Simulation summary

| compound | space group | case | measured | functional | result |
|---|---|---|---|---|---|
| Cd1 Li2 Mg1 P2 | P-4m2 | - | - | r2SCAN+rVV10 | compression modulus 59 GPa |
| (211) S4 Ta1 surface | P4/mcc | - | - | DFT (r2SCAN) | surface energy γ 0.16 J m⁻² |
| Ca26 Mg1 O54 | I4/mmm | - | - | DFT (r2SCAN) | V/N 11.9 Å³/atom |
| NaGe2N3 | Cmc21 | - | - | DFT (r2SCAN) | compression modulus 149 GPa |
| Os1 Sb1 Te1 | P2<sub>1</sub>/c | - | - | hybrid DFT (HSE06) | calculated band gap 1.54 eV |
| N3 Ta1 Zn2 | Cmc2<sub>1</sub> | - | - | r2SCAN+rVV10 | shear modulus 61 GPa; Young's modulus 163 GPa |
| NbFeGe | P-62m | - | - | DFT (r2SCAN) | formation energy E<sub>f</sub> of the most favorable swap defect between two different elements 1.46 eV |
| Ba2 O10 Ru3 | C2/m | - | - | DFT (r2SCAN) | crystal density 6.29 g/cm^3; E<sub>hull</sub> (compound itself excluded from the hull) 24 meV per atom; atomisation energy per atom 5.13 eV atom⁻¹; N(E<sub>F</sub>) 0.32 per eV per atom |
| lead titanium oxide (PbTiO<sub>3</sub>) | Amm2 | (013) surface | - | r2SCAN+rVV10 | surface energy γ 1.13 J m⁻² |
| Al1 Fe1 Tm1 | Amm2 | - | - | DFT (r2SCAN) | crystal density 7.86 g/cm^3; E<sub>hull</sub> (compound itself excluded from the hull) 12 meV per atom; N(E<sub>F</sub>) 0.56 per eV per atom |
| magnesium orthovanadate (Mg<sub>3</sub>V<sub>2</sub>O<sub>8</sub>) | Cmce | - | optical gap 3.85 eV (fundamental absorption boundary, optical absorption) | hybrid DFT (HSE06) | calculated band gap 4.96 eV |
| Be1 Ge1 Sb2 | I-42d | Br interstitial (Br<sub>i</sub>) | - | r2SCAN+rVV10, against HSE06's band edges | donor transition level below the conduction band minimum 0.03 eV; ionization energy of the deepest defect level, measured from the nearer band edge 0.03 eV |